Calculated properties

- Fe₈Co₂Pd₄CuNi (#139): MACE-MPA-0 (machine-learned potential) transverse speed of sound in a polycrystal 2.626 km/s, elastic Debye temperature 374.4 K
- intermetallic V₄Pd₄AgAu₃ (#5): PET-OMat-S (machine-learned potential) transverse speed of sound in a polycrystal 2.385 km/s, elastic Debye temperature 320.6 K
- MgZn₂S₂Te (#44): PBEsol transverse speed of sound in a polycrystal 2.309 km/s, elastic Debye temperature 270.7 K
- MnGaGe (P4/nmm): r²SCAN transverse speed of sound in a polycrystal 2.727 km/s, elastic Debye temperature 354.1 K
- Sc₈AsPBi₆ (#71): PET-MAD-S 1.6 (machine-learned potential) transverse speed of sound in a polycrystal 2.277 km/s, elastic Debye temperature 256.9 K
- intermetallic Co₂ZnAl₃ (#123): PBEsol transverse speed of sound in a polycrystal 3.026 km/s, elastic Debye temperature 435.9 K
- Nb4Co3Ni5 (Amm2): PET-OMat-S (machine-learned potential) transverse speed of sound in a polycrystal 2.993 km/s, elastic Debye temperature 425.2 K
- TaV3Pt12 (Fmm2): PET-OMAD-S (machine-learned potential) transverse speed of sound in a polycrystal 2.277 km/s, elastic Debye temperature 311.1 K